DFT results

NaCl-type GaN (100)
functional: r2SCAN
surface energy σ: 1.10 J/m²

Sr2NiGe3 (Fmmm), (111) surface, no spin
functional: r2SCAN
surface energy σ: 0.79 J/m²